First-principles data

formula	space group	system	method	result
ZrO2	P42/nmc	B on O's site	DFT (r2SCAN)	net atomic charge of B from Bader analysis, defect charge state +5 2.42 e; net atomic charge of B from Bader analysis, defect charge state -3 -1.73 e
YAG (YAG)	No. 230	B_Y	DFT (r2SCAN)	net atomic charge of B from Bader analysis, defect charge state 0 2.43 e; net atomic charge of B from Bader analysis, defect charge state -1 1.69 e; net atomic charge of B from Bader analysis, defect charge state -2 1.09 e